Computed values

At the TM level, the (001) surface plane of TiAl₂SrO₆ (C2/c) (d_slab = 8.3 Å) shows an E_vac − E_CBM of 3.3 eV.
At the HSEsol level, the (11-20) surface of Sr2CuO2Br (R-3m) (6.0 Å film) shows an E_vac − E_CBM of 1.5 eV.
At the DFT-PBEsol level, the (112̄0) surface plane of CaAl2Si2-type Mg₂BaAs₂ (P3̄m1) (d_slab = 11.2 Å) shows an E_vac − E_CBM of 3.0 eV.
According to HISS, the (100) surface plane of gamma-tellurium dioxide (d_slab = 10.7 Å) has an E_vac − E_CBM of 3.4 eV.
At the hybrid DFT (HSE06) level, the (101) surface plane of t-lanthanum niobate (d_slab = 14.6 Å) shows an E_vac − E_CBM of 0.9 eV.
At the DFT (LDA) level, an atomically thin sheet of scandium triiodide (ScI₃) (R3̄) (2L) shows an E_vac − E_CBM of 4.4 eV.
According to r²SCAN+rVV10, the (112̄0) surface plane of AlIn₄N₂As₃ (R3m) (d_slab = 3.9 Å) has an E_vac − E_CBM of 3.5 eV.
According to r²SCAN+rVV10, the (100) surface plane of AgRbO₂ (Cmcm) (d_slab = 9.3 Å) has an E_vac − E_CBM of 2.8 eV.